Calculated properties

| Compound | Space group | System | Method | Remark | Result |
|---|---|---|---|---|---|
| NH-covered Si-terminated Mo₅Si₃(110) | - | 1.01 nm² cell | rev-vdW-DF2 | the surface itself rearranges | work function Φ at 11.9 nm⁻² 2.33 eV; mean Bader partial charge summed over each adsorbate, at 11.9 adsorbates per square nanometer -1.38 e; work function Φ at 13.9 nm⁻² 2.53 eV; mean Bader partial charge summed over each adsorbate, at 13.9 adsorbates per square nanometer -1.38 e; work function Φ at 16.9 nm⁻² 2.77 eV; mean Bader partial charge summed over each adsorbate, at 16.9 adsorbates per square nanometer -1.38 e |
| AlMo₃ | Pm3̄n | freestanding 0.93-nm-thick (100)-oriented thin film, 7 atomic layers, both faces Al/Mo-terminated | RPBE on rescaled r²SCAN geometries | this method missed its lab check on elements' work functions | Φ 4.52 eV |
| clean Cu(110) surface after uptake of 1.4 I atoms/nm² | - | 0.72 nm² cell | rev-vdW-DF2//r²SCAN+rVV10 | r2SCAN+rVV10 missed its lab check on level shifts | electron work function 4.62 eV; change in surface work function compared with the surface before modification -0.10 eV |
| nickel disilicide (NiSi₂) | Fm3̄m | freestanding 3.05-nm-thick (110)-oriented thin film, 16 atomic layers | RPBE on rescaled r²SCAN geometries | this method missed its lab check on elements' work functions | Φ 4.51 eV |
| clean Al(111) surface after uptake of 10.9 O atoms/nm² | - | 0.83 nm² cell | rev-vdW-DF2//r²SCAN+rVV10 | r2SCAN+rVV10 missed its lab check on level shifts | electron work function 4.65 eV; change in surface work function compared with the surface before modification 0.41 eV |
| layer of SiCl adsorbed on the nickel/silicon-terminated (010) face of NiSi (indexed with b < a < c) | - | 1.16 nm² cell | rev-vdW-DF2 | the surface itself rearranges | work function Φ at 10.4 nm⁻² 5.58 eV; mean Bader partial charge summed over each adsorbate, at 10.4 adsorbates per square nanometer 0.13 e |
| NbP | I41md | free-standing 0.78 nm diameter [100] nanowire, 10 atoms per repeat, as Nb5P5 | RPBE on rescaled r²SCAN geometries | this method missed its lab check on elements' work functions | Φ 4.08 eV |
| an adlayer of HCOO on Rh(211) | - | 1.07 nm² cell | rev-vdW-DF2 | - | work function Φ at 0.9 nm⁻² 5.01 eV; mean Bader partial charge summed over each adsorbate, at 0.9 adsorbates per square nanometer -0.53 e; work function Φ at 2.8 nm⁻² 4.73 eV; mean Bader partial charge summed over each adsorbate, at 2.8 adsorbates per square nanometer -0.51 e; work function Φ at 3.7 nm⁻² 4.63 eV; mean Bader partial charge summed over each adsorbate, at 3.7 adsorbates per square nanometer -0.51 e |
| clean Ru(0001) surface after uptake of 7.9 S atoms/nm² | - | 0.76 nm² cell | RPBE//r²SCAN+rVV10 | r2SCAN+rVV10 missed its lab check on level shifts | electron work function 4.90 eV; change in surface work function compared with the surface before modification 0.10 eV |
| pseudomorphic platinum on aluminum (111) | - | 1 monolayer | r²SCAN+rVV10 | - | electron work function 4.91 eV; d_min(first layer–Al_sub) 2.51 Å; magnitude of the Hirshfeld spin population N↑ − N↓ per atom in the top layer 0.00 Bohr magnetons; top-layer ε_d relative to E_F -3.06 eV |
| HCOO adsorbed on Mo(111) | - | 1.2 nm² cell | rev-vdW-DF2 | - | work function Φ at 0.8 nm⁻² 3.99 eV; mean Bader partial charge summed over each adsorbate, at 0.8 adsorbates per square nanometer -0.76 e; work function Φ at 2.5 nm⁻² 3.56 eV; mean Bader partial charge summed over each adsorbate, at 2.5 adsorbates per square nanometer -0.77 e; work function Φ at 5.0 nm⁻² 3.13 eV; mean Bader partial charge summed over each adsorbate, at 5.0 adsorbates per square nanometer -0.75 e |
| pseudomorphic vanadium on titanium (0001) | - | 3 monolayers | r²SCAN+rVV10 | the slab's magnetism may be an artefact | electron work function 3.67 eV; d_min(first layer–Ti_sub) 2.59 Å; magnitude of the Hirshfeld spin population N↑ − N↓ per atom in the top layer 2.31 Bohr magnetons; top-layer ε_d relative to E_F 0.75 eV |
| I adatom overlayer on N/Ti-terminated TiN(100) | - | 1.07 nm² cell | rev-vdW-DF2 | - | work function Φ at 0.9 nm⁻² 4.35 eV; mean Bader partial charge summed over each adsorbate, at 0.9 adsorbates per square nanometer -0.62 e; work function Φ at 1.9 nm⁻² 5.08 eV; mean Bader partial charge summed over each adsorbate, at 1.9 adsorbates per square nanometer -0.57 e; work function Φ at 2.8 nm⁻² 5.54 eV; mean Bader partial charge summed over each adsorbate, at 2.8 adsorbates per square nanometer -0.52 e |
| pseudomorphic rhodium on nickel (111) | - | 3 monolayers | r²SCAN+rVV10 | - | electron work function 5.47 eV; d_min(first layer–Ni_sub) 2.58 Å; mean Bader charge per first-layer atom -0.08 e; magnitude of the Hirshfeld spin population N↑ − N↓ per atom in the top layer 0.24 Bohr magnetons; top-layer ε_d relative to E_F -2.43 eV |
| pseudomorphic titanium on niobium (100) | - | 1 monolayer | r²SCAN+rVV10 | - | electron work function 3.41 eV; d_min(first layer–Nb_sub) 2.76 Å; mean Bader charge per first-layer atom 0.50 e; magnitude of the Hirshfeld spin population N↑ − N↓ per atom in the top layer 0.00 Bohr magnetons; top-layer ε_d relative to E_F 1.18 eV |
| osmium (Os) | P6₃/mmc | freestanding 4.1-nm-thick (0001)-oriented thin film, 19 atomic layers | r²SCAN | this method missed its lab check on elements' work functions | Φ 5.35 eV |
| adlayer of MeCp on Hf/N-terminated HfN(100) | - | 1.03 nm² cell | rev-vdW-DF2 | a forced packing, past saturation; the program warned about an electronic state | work function Φ at 4.9 nm⁻² 3.97 eV; mean Bader partial charge summed over each adsorbate, at 4.9 adsorbates per square nanometer -0.59 e |
| OH-covered Si-terminated CoSi₂(111) | - | 1.12 nm² cell | rev-vdW-DF2 | the surface itself rearranges; lies above a mixture of thinner and denser layers in rev-vdW-DF2 | work function Φ at 11.7 nm⁻² 4.83 eV; mean Bader partial charge summed over each adsorbate, at 11.7 adsorbates per square nanometer -0.79 e |
| initially bare cubic TaN(100), after replacing 10.4 N per nm² by O | - | 0.77 nm² cell | rev-vdW-DF2//r²SCAN+rVV10 | a rebuilt layer, which a real surface needn't reach; the starting surface has a lower form | electron work function 5.35 eV; change in surface work function compared with the surface before modification 1.83 eV |
| pseudomorphic Rh/MgO(100) with a clean substrate surface | - | 1 monolayer | r²SCAN+rVV10 | - | electron work function 4.81 eV; d_min(first layer–O_sub) 2.24 Å; mean Bader charge per first-layer atom -0.13 e; magnitude of the Hirshfeld spin population N↑ − N↓ per atom in the top layer 1.42 Bohr magnetons; top-layer ε_d relative to E_F -1.13 eV |
| clean Ir(100) surface after uptake of 13.6 H atoms/nm² | - | 1.18 nm² cell | rev-vdW-DF2//r²SCAN+rVV10 | r2SCAN+rVV10 missed its lab check on level shifts | electron work function 5.65 eV; change in surface work function compared with the surface before modification -0.16 eV |
| atomic fluorine overlayer on the silicon-terminated (021) face of C49-TiSi₂ (unit cell with a < c < b) | - | 1.36 nm² cell | rev-vdW-DF2 | the surface itself rearranges; lies above a mixture of thinner and denser layers in rev-vdW-DF2; may be far too high, as forms that rebuild the surface were set aside | work function Φ at 14.7 nm⁻² 6.51 eV; mean Bader partial charge summed over each adsorbate, at 14.7 adsorbates per square nanometer -0.84 e |
| cobalt metal (Co) | P6₃/mmc | freestanding [101̄0]-oriented nanowire, 0.93 nm in diameter,, 28 atoms per repeat | GGA-PBEsol | this method missed its lab check on elements' work functions | Φ 4.47 eV |
| copper dialuminide (CuAl₂) | I4/mcm | freestanding 1.7-nm-thick (100)-oriented thin film, 17 atomic layers, both faces Al-terminated and cut 1.09 Å above the next Al layer | RPBE on rescaled r²SCAN geometries | this method missed its lab check on elements' work functions | Φ 4.32 eV |